Q: What does r2SCAN+rVV10 give for Na4RaSb2 in R-3m?
A: The formation energy per atom is -0.74 eV/atom.

Task: estimate the r²SCAN result for orthorhombic Y-Ni-Ru compound Y3NiRu in Pmmn, orthorhombic.
Answer: formation energy per atom -0.28 eV/atom

Q: What does r2SCAN+rVV10 give for CeYGeCl2 in P3m1?
A: The formation energy per atom is -1.92 eV/atom.

Q: What does r2SCAN+rVV10 give for rhombohedral NaSbTeSe in R3m, rhombohedral?
A: The formation energy per atom is -0.63 eV/atom.

Q: What does r²SCAN give for tetragonal ordered YCu2Ga0.5Al1.5 in P-4m2, tetragonal?
A: The formation energy per atom is -0.45 eV/atom.

Q: What does r2SCAN+rVV10 give for C9H18Cu2N7 in P-1?
A: The formation energy per atom is -0.07 eV/atom.

Task: estimate the r²SCAN result for monoclinic Sr-Au-Ga compound Sr2Au2Ga in C2/c, monoclinic.
Answer: formation energy per atom -0.70 eV/atom

Q: What does r2SCAN+U give for CuCo2O4 in I41/amd?
A: The formation energy per atom is -1.10 eV/atom.